DFT-LDA run on beta-InSe [P63/mmc, #194], Sb replacing Se (Sb_{Se}), site fraction 1/16 (remark: doubtful: the moment doesn't fit the electron count, so bands are partly filled on this k-mesh) finished: total magnetization of the cell = 0.556 μB, max. atomic spin moment ms = 0.050 μB
DFT (PBEsol) run on InAl2P3 [Imm2], neutral P vacancy (next to 2 Al and 2 In), 30-atom cell (remark: doubtful) finished: total magnetization of the cell = 0.998 μB
DFT (PBEsol) run on K2NiO2 [I4/mmm, #139], H replacing O (H_{O}), (001)-oriented, in-plane biaxial strain of -1%, 1 of 10 sites doped finished: total magnetization of the cell = 9 μB, max. atomic spin moment ms = 1.189 μB
PBE+D3(BJ) run on Cu2AlGaS4 [P-3m1, #164], neutral F at an interstitial site (F_{i}), 32-atom host supercell finished: total magnetization of the cell = 1 μB, max. atomic spin moment ms = 0.198 μB